Calculated properties

| crystal | system | functional | remark | intrinsic-atomic-orbital (IAO) charge of O (ground state) [e] |
|---|---|---|---|---|
| GeO2 on (001)-oriented Ge | O atom (bonded to 2 Ge at 1.69 to 1.88 Å with an angle of 122°; 1.9 Å from the defect's centre; 5.3 Å into the amorphous GeO2 from the interface) at a Ge dangling bond (backed by three O) (charge -1; 3.4 Å into the amorphous GeO2 from the interface) in a stack | hybrid DFT (HSE06) | one small model of the interface | -0.83 |
| HfO2 on (001)-oriented Ge | O atom (bonded to 1 Ge at 1.73 Å and 1 Hf at 2.00 Å with an angle of 171°; 3.7 Å from the defect's centre; 0.8 Å into the amorphous HfO2 from the interface) at a Ge dangling bond (backed by three Ge) (charge -1; 0.2 Å into the Ge from the interface) in a stack | hybrid DFT (HSE06) | one small model of the interface | -0.81 |
| SiO2-on-GaN heterostructure with (1-100) substrate orientation | O atom (bonded to 2 Si at 1.62 Å with an angle of 142°; 4.8 Å from the defect's centre; 4.1 Å into the amorphous SiO2 from the interface) at an O vacancy (charge 0; 5.5 Å into the amorphous SiO2 from the interface) in a stack | hybrid DFT (HSE06) | one small model of the interface | -0.92 |
| amorphous SiO2 on amorphous InGaZnO4 | added O atom (bonded to 1 Zn at 1.88 Å, 1 Ga at 1.90 Å and 1 In at 2.01 Å; 1.8 Å into the amorphous InGaZnO4 from the interface) at interstitial O (charge -2; 1.8 Å into the amorphous InGaZnO4 from the interface) in a stack | hybrid DFT (HSE06) | one small model of the interface; includes a wider rearrangement of the stack | -1.02 |
| Si4O5N2 on (001)-oriented Si | added O atom (bonded to 1 H at 0.96 Å and 1 Si at 1.63 Å with an angle of 115°; 4.0 Å into the amorphous Si4O5N2 from the interface) at a Si dangling bond (backed by two N and one O) with added OH (charge 0; 4.2 Å into the amorphous Si4O5N2 from the interface) in a stack | hybrid DFT (HSE06) | one small model of the interface | -0.85 |
| a-Al2O3/(-201) β-Ga2O3 heterostructure | O atom (bonded to 2 Al at 1.76 Å and 1 Ga at 2.27 Å; 2.1 Å from the defect's centre; 0.9 Å into the amorphous Al2O3 from the interface) at an O vacancy (charge +2; 1.0 Å into the amorphous Al2O3 from the interface) in a stack | hybrid DFT (HSE06) | one small model of the interface; the glass has partly ordered | -0.88 |
| SiO2 on (001)-oriented Si | O atom (bonded to 2 Si at 1.62 to 1.65 Å with an angle of 129°; 1.5 Å from the defect's centre; 1.9 Å into the amorphous SiO2 from the interface) at a regular Si-Si bond with added 2 H (charge 0; 1.2 Å into the amorphous SiO2 from the interface) in a stack | hybrid DFT (HSE06) | one small model of the interface | -0.92 |
| Al2O3 on (001)-oriented Si | O atom (bonded to 3 Al at 1.85 to 1.96 Å; 2.8 Å from the defect's centre; 6.0 Å into the amorphous Al2O3 from the interface) at an O vacancy (charge 0; 3.8 Å into the amorphous Al2O3 from the interface) in a stack | hybrid DFT (HSE06) | one small model of the interface; includes a wider rearrangement of the stack | -0.87 |
| m-phase HfO2(001) on an amorphous SiO2 layer | O atom (bonded to 4 Hf at 2.11 to 2.36 Å; 2.3 Å from the defect's centre; 5.2 Å into the monoclinic HfO2 from the interface) at an O vacancy (charge +1; spin moment 1 μB; 5.9 Å into the monoclinic HfO2 from the interface) in a stack | hybrid DFT (HSE06) | one small model of the interface | -0.78 |
| Al2O3 on GaAs(001) (Ga-term.) | O atom (bonded to 2 Ga at 1.85 to 1.90 Å and 1 Al at 1.89 Å; 1.9 Å from the defect's centre; 0.1 Å into the amorphous Al2O3 from the interface) at a Ga dangling bond (backed by two As and one O) (charge +1; 1.1 Å into the GaAs from the interface) in a stack | hybrid DFT (HSE06) | one small model of the interface | -0.77 |
| amorphous SiO2 capped with amorphous Al2O3 | O atom (bonded to 1 Si at 1.69 Å and 2 Al at 1.85 to 1.94 Å; 4.7 Å from the defect's centre; 0.8 Å into the amorphous Al2O3 from the interface) at an O vacancy (charge +1; spin moment 1 μB; 2.6 Å into the amorphous Al2O3 from the interface) in a stack | hybrid DFT (HSE06) | one small model of the interface | -0.87 |
| amorphous In3GaZn2O8 capped with amorphous Al2O3 | O atom (bonded to 1 Zn at 1.98 Å and 3 In at 2.11 to 2.34 Å; 4.7 Å from the defect's centre; 2.4 Å into the amorphous In3GaZn2O8 from the interface) at an O vacancy (charge 0; 5.2 Å into the amorphous In3GaZn2O8 from the interface) in a stack | hybrid DFT (HSE06) | one small model of the interface | -0.97 |
| amorphous HfO2 on amorphous In3GaZn2O8 | O atom (bonded to 2 In at 2.15 to 2.17 Å and 2 Hf at 2.22 to 2.33 Å; 4.5 Å from the defect's centre; 0.8 Å into the amorphous In3GaZn2O8 from the interface) at an O vacancy (charge +2; 0.1 Å into the amorphous HfO2 from the interface) in a stack | hybrid DFT (HSE06) | one small model of the interface; includes a wider rearrangement of the stack; atoms move off their sites | -0.84 |
| Al2O3 on cation-terminated In0.5Ga0.5As(001) | O atom (bonded to 2 Al at 1.74 Å and 1 In at 2.17 Å; 3.9 Å from the defect's centre; 1.3 Å into the amorphous Al2O3 from the interface) at a Ga dangling bond (backed by two As and one O) with added Cl (charge 0; 0.1 Å into the In0.5Ga0.5As from the interface) in a stack | hybrid DFT (HSE06) | one small model of the interface; the alloy is an ordered stand-in | -0.90 |